formula	space group	system	functional	remark	result
orthorhombic ordered Hf₀.₅Ti₁.₅MoGe₂	Amm2, no. 38	-	OFR2	-	density of states within about 0.2 eV of the Fermi level 0.364 states/eV per atom
orthorhombic AgAu₄SbSn₂	Pmm2, no. 25	-	GGA-PBEsol	-	volume 21 Å³/atom
Cd5OTe4	I-4m2	at 2 GPa	r²SCAN	-	mean electron effective mass 0.09 m_e
orthorhombic Ir₄CuNi₃	Fmm2, no. 42	-	r²SCAN	-	density of states within about 0.2 eV of the Fermi level 1.206 states/eV per atom
tetragonal RbLi₂CrO₄	I4̄2m, no. 121	FM ordering	PBEsol+SOC	-	largest spin moment on one atom 0.891 μB; largest orbital moment on one atom, in size 0.033 μB
orthorhombic Ta₁₁Mo	Immm, no. 71	-	PET-MAD-S 1.6 (machine-learned potential)	-	bulk modulus 143 GPa
monoclinic Ba₅YC₆	C2/m, no. 12	using the Ba₅YO₆ cell parameters	LDA	-	computed band gap 0.0 eV
trigonal Hf₂CN₄	P3̄m1, no. 164	-	PET-OMat-S+D3(BJ) (machine-learned potential)	without LO-TO splitting	highest zone-center phonon frequency 2102 cm-1